Calculated properties

crystal	case	functional	remark	result
aminated (001) surface of monoclinic HfO2 with bridging NH2 and OH densities of 3.8 and 3.8 nm⁻², respectively	reaction [C4H9S]* + HfCl4 → Cl* + [C4H9S]HfCl3 at a full inhibitor layer of butanethiol (bound by BuSH + NH2* → C4H9S* + NH3; 3.8 per nm²), less one molecule per cell,, 1.06 nm² periodic slab model	ωB97M-V//r2SCAN+rVV10	not checked against measurements; in the adsorbed product the ligand only bridges to the surface; the slab has a lower form	reaction energy (from the separated reactants to the adsorbed products) -1.61 eV
bare TiN(100)	reaction MoO2Cl2 → MoO2Cl2* (between the inhibitors) at a full inhibitor layer of isopropanol (bound by iPrOH → C3H7O* + ½ H2; 5.0 per nm²), less one molecule per cell,, 1.78 nm² cell, gas at 10 Pa	transition-state theory on optB88-vdW//r2SCAN+rVV10	not checked against measurements; a lower path may exist; from a constrained structure, not a true saddle; the top may be a constrained point on the way into the layer; with estimated vibrations	log10 of the net rate per site in s⁻¹, ignoring competing reactions (250 °C) 4.2; log10 of the net rate per site in s⁻¹, ignoring competing reactions (400 °C) 4.1; log10 of the net rate per site in s⁻¹, ignoring competing reactions (550 °C) 4.0
amorphous SiO2 with 4.1 OH per nm²	reaction [C8H17O3P]H* + Ru(EtCp)2 → [C8H17O3P]Ru(EtCp)* + EtCpH (Ru(EtCp)2 = bis(ethylcyclopentadienyl)ruthenium) at a full inhibitor layer of octylphosphonic acid (bound by OctPO3H2 + OH* → PC8H18O3* + H2O; 4.1 per nm²), less one molecule per cell,, 1.45 nm² cell, gas at 10 Pa	transition-state theory on optB88-vdW//r2SCAN+rVV10	not checked against measurements; a higher saddle may lie on the way; from a constrained structure, not a true saddle; one patch of a glass that a learned potential made; the reference layer relaxed to a lower form; the slab has a lower form; with estimated vibrations	Arrhenius activation energy of the reaction from the adsorbed state (250 °C) 2.95 eV; log10 of the rate constant of the reaction from the adsorbed state in s⁻¹ (250 °C) -17.4; log10 of the reverse rate constant in s⁻¹ (250 °C) 7.9
W(110)-(2×1)-O (0.5 ML, threefold hollow sites)	reaction RuCp2 → C10H9Ru* + H* (by C-H scission, on the surface's metal atoms; RuCp2 = bis(cyclopentadienyl)ruthenium), 1.13 nm² supercell, gas pressure 10 Pa	transition-state theory on optB88-vdW//r2SCAN+rVV10	r2SCAN+rVV10 missed its lab check on sticking probabilities	Arrhenius activation energy of the reaction from the adsorbed state (250 °C) 0.61 eV; log10 of the rate constant of the reaction from the adsorbed state in s⁻¹ (250 °C) 6.2; log10 of the reverse rate constant in s⁻¹ (250 °C) 4.9; log10 of the reaction probability per collision (250 °C) -3.6